Computed values

| compound | theory | ΔE of the hop [eV] |
|---|---|---|
| As migration along Si⁴⁺-O-Si⁴⁺ in amorphous SiO₂ (model A, across site 28, Si-O-Si angle 140°) | HSE06 | 0.220 |
| P migration along O-Si⁴⁺-CH₂ (CH₂ substituting for O) at the Si(111)/SiO₂ interface (model A, site 36, Si-O-Si angles 159° and 132°) | HSE06 (CP2K, on relaxed structures) | 0.03 |
| O hopping along O-Si⁴⁺-O in amorphous SiO2, model E (around 1: Si-O-Si 112° and 160°) | HSE06 (VASP, on relaxed structures, arrangements: 3) | -0.260 |
| O–Si(IV)–O hopping pathway for phosphorus at the interface between Si(110) and SiO₂ at an applied strain of +2.4% (structure C, around site 5, Si–O–Si bridges of 129° and 154°) | r²SCAN (VASP, relaxed, force limit: 0.015) | -0.420 |
| Pb hopping along Si⁰-Ge(for Si²⁺)-O at a Si(001)/SiO2 interface, model A (entry 3: Si-Si 2.40 Å, Si-O-Si 126°) at +2.5% strain | PET-MAD (a learned potential) | -3.26 |
| Ge hopping along Si⁰-Si³⁺-O at a Si(110)/SiO2 interface, model A (entry 13: Si-Si 2.39 Å, Si-O-Si 137°) | HSE06 (VASP, on relaxed structures, arrangements: 3) | 0.530 |
| S migration along the O–Si⁴⁺–O path in a-SiO₂ (model A, around site 134, Si–O–Si angles 171° and 138°) | HSE06 | -0.440 |
| silicon atom jump along Si(0)-Si(II)-NH (NH substituted for O) at the interface between Si(001) and SiO₂ (model A, entry 19, with Si-Si distance 2.35 Å and Si-O-Si angle 139°) | HSE06 (CP2K, on relaxed structures, arrangements: 3, auxiliary basis: admm-tz2p, mesh basis: TZV2P) | -0.740 |
| Si⁴⁺→O→Al hop of S in -2.1%-strained, Al-substituted a-SiO₂ (Al on Si⁴⁺ site, charge state q = -1, model B, across no. 1, θ(Si–O–Si) = 114°) | r²SCAN (VASP, relaxed, arrangements: 8, force limit: 0.015) | -0.290 |
| Ge hopping along Si⁴⁺-S(for O)-Si⁴⁺ in amorphous SiO2, model A (across 9: Si-O-Si 128°) at -3.9% strain with charge +1 | HSE06 (VASP, on a learned potential's structure, spin orbit: False) | 0.390 |
| Si hopping along O-Si⁴⁺-O at a Si(110)/SiO2 interface, model C (around 12: Si-O-Si 136° and 130°) | r²SCAN (VASP, on a learned potential's structure, mesh: 2) | -2.47 |
| Li hopping along Si⁰-Si²⁺-O at a Si(001)/SiO2 interface, model A (entry 10: Si-Si 2.37 Å, Si-O-Si 138°) at +6.0% strain | r²SCAN (VASP, relaxed, arrangements: 3) | -0.580 |
| Si(III)-Ge-Si(IV) migration pathway for silicon at the SiO₂/Si(001) interface (Ge substituted for O, model A, across 2, Si-O-Si = 124°) | r²SCAN (CP2K, relaxed, arrangements: 3, basis: DZVP) | 0.130 |
| Ga diffusion step along Si⁰–Si²⁺–O for entry 32 of Si(001)–SiO₂ interface model A (Si–Si separation of 2.36 Å, Si–O–Si angle of 142 degrees) | r²SCAN (VASP, relaxed, repeats: 2x1x1, spin orbit: False) | -0.440 |
| one Si atom moving along the O-Ir-O linkage, where iridium substitutes for Si⁴⁺, around site 29 at the interface between (110) silicon and SiO₂ (model D, Si-O-Si angles 158° and 144°) | HSE06 (CP2K, on relaxed structures, basis: TZVP, mesh: 1, spin orbit: False) | -1.01 |